r2SCAN+U run on Sr2YCoO6 (space group I4/mmm) finished: electron band mass = 23.00 m_0
r2SCAN+rVV10 run on Ag3SAt (space group P2_1) finished: energy above the hull (EAH) = 21 meV/atom, crystal density = 7.57 g/cm^3, E_form (SOC) = -0.073 eV per atom
r2SCAN run on Sc3HfSi8 (space group Pmm2) finished: ρλ product along the least favorable axis = 42.2 ×10⁻¹⁶ Ω m²
HSE06 run on T2-MgAl2C2 finished: computed smallest direct band-gap energy E_g,dir = 3.84 eV, computed E_g^SOC = 2.49 eV
r2SCAN run on Lu5Y11O24 (space group P1) finished: shear modulus = 68.6 GPa, elastic modulus (E) = 179 GPa, Poisson's ratio = 0.31, crystal density = 6.36 g/cm^3, bulk modulus = 154 GPa, universal anisotropic index = 0.10
r2SCAN+rVV10 run on La3Sb2Se (space group P-3m1) finished: B_0 = 62 GPa
r2SCAN run on Ca3Mg3InGa2 (space group P-62m) finished: computed E_gap = 0.00 eV
r2SCAN+rVV10 shifted to the HSE06 gap run on LiTlPuCl6 (space group P-31c) finished: refractive index in the long-wavelength limit = 1.89, high-frequency dielectric constant = 3.57, refractive index at 589 nm = 2.08, optical anisotropy Δn in the long-wavelength limit = 0.039, birefringence value (Δn) at λ = 589 nm = 0.327, direct-transition absorption onset at α = 1 × 10⁴ cm⁻¹ = 2.04 eV
r2SCAN+rVV10 run on Cs2SnI5Cl (space group I4mm) finished: energy separation ΔE to the next valence band = 0.03 eV
r2SCAN run on MgNi3Al2 (space group P4/mmm) finished: nearest-neighbour bond length d(Ni–Al) = 2.43 Å, nearest-neighbour bond length d(Mg–Ni) = 2.69 Å
r2SCAN+rVV10 run on C10H10F6N2Ti (space group Ibam) finished: nearest-neighbour bond length d(N–H) = 1.03 Å, nearest-neighbour bond length d(H–C) = 1.08 Å, NN C–C separation = 1.38 Å, nearest-neighbour bond length d(Ti–F) = 1.86 Å
r2SCAN+SOC run on TiSn4O10 (space group P-1) finished: energy separation of the spin-split valence bands = 0.00 meV, k-linear spin-splitting coefficient of the valence band = 0.00 eV Å, conduction-band spin splitting = 0.00 meV, CB spin-splitting coefficient α = 0.00 eV Å
r2SCAN run on BaSr2LaRh (space group P4/mmm) finished: barium site moment = 0.09 Bohr magnetons, lanthanum site moment = -0.03 Bohr magnetons, rhodium site moment = 0.08 Bohr magnetons
r2SCAN run on Sc5AsS5 (space group C2/m) finished: avg. Bader vol. (Sc) = 10.5 Å3, avg. Bader vol. (As) = 28.1 Å3, avg. Bader vol. (S) = 27.2 Å3
r2SCAN+U run on Gd-211 (BaGd2CuO5) finished: absolute value of eQV_zz/h at the copper nucleus = 71.8 MHz, highest nuclear quadrupole resonance frequency of copper = 35.9 MHz
r2SCAN+rVV10 run on CsRb2At3 (space group P-3m1) finished: electron density-of-states effective mass = 0.29 m_0, effective density of states in the conduction band at 300 K = 3.9e+18 per cm³, energy difference between the first and second conduction bands = 1.23 eV, valence-band hole effective mass = 2.3 m_0, hole density-of-states effective mass = 3.8 m_0, hole effective density of states (Nv) at 300 K = 1.8e+20 per cm³
r2SCAN run on Ag2HP3O9 (space group P-1) finished: energy separation ΔE to the next valence band = 0.01 eV
r2SCAN run on HfTi6Sn4 (space group R-3m) finished: C11 = 182 GPa, C12 = 64.9 GPa, C13 = 64.0 GPa, C33 = 250 GPa, C44 = 32.5 GPa, C14 = -20.3 GPa
r2SCAN+U run on NaUTiO5 (space group C2/c) finished: nearest-neighbour bond length d(Ti–O) = 1.81 Å, nearest-neighbour bond length d(U–O) = 2.11 Å, nearest-neighbour bond length d(Na–O) = 2.30 Å
HSE06 run on LaCuCmO4 (space group I4mm) finished: computed smallest direct band-gap energy E_g,dir = 2.09 eV
r2SCAN run on Hf2TiZn5 (space group I4/mmm) finished: C11 = 200 GPa, C12 = 49.3 GPa, C13 = 107 GPa, C33 = 130 GPa, C44 = 91.9 GPa, C66 = 35.0 GPa
r2SCAN+rVV10 run on C20H18I2N2O6Pd (space group P-1) finished: number of electrons in occupied 2p states per C atom = 2.6, centre of gravity of the occupied C 2p states with respect to the top of the valence band = -5.37 eV, number of electrons in occupied 2p states per O atom = 4.5, centre of gravity of the occupied O 2p states with respect to the top of the valence band = -4.27 eV, number of electrons in occupied 5p states per I atom = 5.4, centre of gravity of the occupied I 5p states with respect to the top of the valence band = -0.94 eV
r2SCAN run on Na2CrV2Se6 (space group C2/m) finished: avg. Bader vol. (Na) = 9.7 Å3, avg. Bader vol. (Cr) = 10.5 Å3, avg. Bader vol. (V) = 10.4 Å3, avg. Bader vol. (Se) = 31.7 Å3
r2SCAN run on CoRuAs4 (space group P2/m) finished: avg. Bader vol. (Co) = 11.0 Å3, avg. Bader vol. (Ru) = 15.5 Å3, avg. Bader vol. (As) = 17.5 Å3
r2SCAN+rVV10 run on CuGa2Se3Cl (space group Cm) finished: centre of gravity of the occupied Se 4p states with respect to the top of the valence band = -3.77 eV, number of electrons in occupied 3p states per Cl atom = 5.4, centre of gravity of the occupied Cl 3p states with respect to the top of the valence band = -4.57 eV
r2SCAN run on KLiPuS3 (space group Cmcm) finished: electron mass parallel to the c-axis = 2.8 m_0, conduction-band effective mass along a = 8.4 m_0
r2SCAN+rVV10 run on Ba3LaS4 (space group P2/c) finished: number of electrons in occupied 5p states per Ba atom = 6.0, Ba 5p-band center vs. E_F (occupied states) = -14.22 eV, number of electrons in occupied 5d states per La atom = 2.0, number of electrons in occupied 4f states per La atom = 0.2, La 4f-band center vs. E_F (occupied states) = -3.37 eV, number of electrons in occupied 3p states per S atom = 5.2
r2SCAN run on Sr2GdRuO6 (space group I4/m) finished: number of electrons in occupied 2p states per O atom = 5.0, centre of gravity of the occupied O 2p states with respect to the top of the valence band = -2.62 eV
r2SCAN run on Cs2BiWO4(PO4) (space group Ibca) finished: hole effective mass along a = 0.78 m_0, effective hole mass parallel to b = 7.2 m_0
r2SCAN run on Y2AsO (space group R-3m) finished: absorption cross section per particle volume (C_abs/V) for a small sphere immersed in water, 400 to 700 nm = 19 μm²/μm³, absorption cross section per particle volume (C_abs/V) for a small sphere immersed in water, 700 to 1350 nm = 15 μm²/μm³
r2SCAN run on CoPt2Cu (space group R-3m) finished: ρλ product along the least favorable axis = 13.1 ×10⁻¹⁶ Ω m², transport spin polarization P_t = 21 %
r2SCAN+rVV10 run on NaNpI4 (space group C2/m) finished: depth of the opposite-spin VBM below the overall VBM = 0.96 eV, spin splitting between the conduction band edges = 0.71 eV